Computed values

Task: estimate the DFT (r2SCAN) result for Mg5ZnIn2 (P63/mmc).
Answer: states at the Fermi level 0.28 per eV per atom

Task: estimate the DFT (r2SCAN) result for CaRhGe (P21/c, no. 14).
Answer: states at the Fermi level 0.32 per eV per atom

Q: What does r2SCAN+rVV10 give for ordered CaMg0.5Zn0.5Bi2 (I-4m2, no. 119)?
A: The states at the Fermi level is 0.19 per eV per atom.

Q: What does DFT (r2SCAN) give for FeAgZn2 (R-3m, no. 166)?
A: The states at the Fermi level is 0.38 per eV per atom.

Q: What does DFT (r2SCAN) give for Y2Ni2Ag (P4/mbm, no. 127)?
A: The states at the Fermi level is 0.69 per eV per atom.

Q: What does DFT (r2SCAN) give for IrAlSi (Amm2, no. 38)?
A: The states at the Fermi level is 0.26 per eV per atom.

Task: estimate the DFT (r2SCAN) result for Co3InN (Pm-3m).
Answer: states at the Fermi level 0.31 per eV per atom

Q: What does DFT (r2SCAN) give for Sr8Rh2Pd (P-1, no. 2)?
A: The states at the Fermi level is 0.56 per eV per atom.

Q: What does DFT (r2SCAN) give for PrIr2B2 (Fddd, no. 70)?
A: The states at the Fermi level is 0.40 per eV per atom.

Task: estimate the DFT (r2SCAN) result for ordered Ag3Ga0.5Al0.5 (P4/mmm, no. 123).
Answer: states at the Fermi level 0.29 per eV per atom

Task: estimate the DFT (r2SCAN) result for AlCr2Se4 (Fd-3m, no. 227).
Answer: states at the Fermi level 0.35 per eV per atom

Task: estimate the DFT (r2SCAN) result for LaCoIn4 (Pmma, no. 51).
Answer: states at the Fermi level 0.29 per eV per atom

Q: What does DFT (r2SCAN) give for Mg3Hf2 (R-3m, no. 166)?
A: The states at the Fermi level is 0.40 per eV per atom.

Q: What does DFT (r2SCAN) give for NiNb4S8 (P63/mmc)?
A: The states at the Fermi level is 0.31 per eV per atom.

Task: estimate the DFT (r2SCAN) result for La2Pd3CuGe4 (P-4m2).
Answer: states at the Fermi level 0.44 per eV per atom

Task: estimate the DFT (r2SCAN) result for TaTcSi (P-62m, no. 189).
Answer: states at the Fermi level 0.68 per eV per atom